DFT results

CaCuIn3 [I4mm]; DFT (r2SCAN); interband ε2 at 3 eV 14; interband ε2 at 5 eV 4.3
Sc4Ni5Zn [P4/mmm]; DFT (r2SCAN); interband ε2 at 0.5 eV 82; interband ε2 at 0.75 eV 32; interband ε2 at 1 eV 17; interband ε2 at 1.25 eV 14; interband ε2 at 1.5 eV 10; interband ε2 at 2 eV 9.1